DFT results

PET-OMat-S (machine-learned potential) run on Ag4 P2 Sr1 (#166) finished: minimum optical phonon frequency ω_min at the Γ point (imaginary modes negative) = 44.48 cm-1